First-principles data

We ran r2SCAN on RbCr$_3$S$_5$ [C2/m, #12] (at a temperature of 300 K) and found that its frequency below which heat is carried in 100 nm grains (50%) is 107 cm-1 and its frequency below which heat is carried in 100 nm grains (90%) is 198 cm-1.

We ran r2SCAN on La$_2$ScAlO$_6$ [P2$_1$/c, #14] (at a temperature of 600 K) and found that its frequency below which heat is carried in 100 nm grains (50%) is 81 cm-1 and its frequency below which heat is carried in 100 nm grains (90%) is 431 cm-1.

When Sr$_2$MgRhO$_6$ [I4/m, #87] (at a temperature of 300 K) is calculated with r2SCAN, the frequency below which heat is carried in 100 nm grains (50%) is 116 cm-1 and the frequency below which heat is carried in 100 nm grains (90%) is 554 cm-1.

We ran r2SCAN+rVV10 on MnFeS2 [P-4m2] (at 300 K) and found that its frequency below which heat is carried in 100 nm grains (50%) is 67 cm-1 and its frequency below which heat is carried in 100 nm grains (90%) is 157 cm-1.

We ran r2SCAN on Ba2InNbO6 [Fm-3m] (at 300 K) and found that its frequency below which heat is carried in 100 nm grains (50%) is 131 cm-1 and its frequency below which heat is carried in 100 nm grains (90%) is 255 cm-1.

When CoSbS [P2$_1$3, #198] (at a temperature of 600 K) is calculated with r2SCAN, the frequency below which heat is carried in 100 nm grains (50%) is 85 cm-1 and the frequency below which heat is carried in 100 nm grains (90%) is 131 cm-1.

We ran r2SCAN on Ca$_2$TiSn$_2$O$_8$ [C2/m, #12] (at a temperature of 300 K) and found that its frequency below which heat is carried in 100 nm grains (50%) is 81 cm-1 and its frequency below which heat is carried in 100 nm grains (90%) is 223 cm-1.

When Gd$_2$OS$_2$ [P2$_1$/c, #14] (at a temperature of 300 K) is calculated with r2SCAN, the frequency below which heat is carried in 100 nm grains (50%) is 54 cm-1 and the frequency below which heat is carried in 100 nm grains (90%) is 155 cm-1.